Computed values

Task: estimate the DFT (r2SCAN) result for U2RuGa8 (P4/mmm).
Answer: maximum spin moment within an atomic sphere 2.21 μ_B

Task: estimate the hybrid DFT (HSE06) result for C5H3CuN5O2 (C2/c, monoclinic).
Answer: calculated energy band gap 2.96 eV

Q: What does DFT (r2SCAN) give for Au2 Lu1 (I4/mmm, tetragonal) (remark: metallic, and in good metals electrons carry most of the heat)?
A: The bulk-to-shear modulus ratio is 2.53, the longitudinal wave velocity is 3.40 km s⁻¹, the transverse sound velocity is 1.73 km s⁻¹, the average speed of sound is 1.94 km s⁻¹, the T_Debye is 213 K and the minimum lattice thermal conductivity κ_min is 0.52 W/mK.

Task: estimate the hybrid DFT (HSE06) result for Cs3Ti2Br9 (Cmc21).
Answer: calculated energy band gap 2.31 eV

Q: What does r2SCAN+U give for Ni1 O6 Pb1 U1 (P312, trigonal)?
A: The minimum Ni–O interatomic distance is 2.07 Å, the minimum U–O interatomic distance is 2.08 Å and the minimum Pb–O interatomic distance is 2.19 Å.

Task: estimate the r2SCAN+U result for Mn1 O6 Ru1 Zn1 (P42nm, tetragonal).
Answer: electron band mass 5.90 m0

Q: What does DFT (r2SCAN) give for Ag3 Au1 (I4/mmm, tetragonal)?
A: The lightness in the CIE L*a*b* color space is 97, the CIE 1976 a* coordinate is -6, the yellowness (b*) is 14 and the C* value in CIELAB color space is 15.

Q: What does DFT (r2SCAN) give for I2 O6 Sr1 (P-1, triclinic)?
A: The elastic tensor component C44 is 19.2 GPa, the elastic tensor component C55 is 24.1 GPa, the elastic tensor component C66 is 23.2 GPa, the elastic tensor component C14 is -0.3 GPa, the elastic tensor component C15 is -1.8 GPa and the elastic tensor component C16 is -3.4 GPa.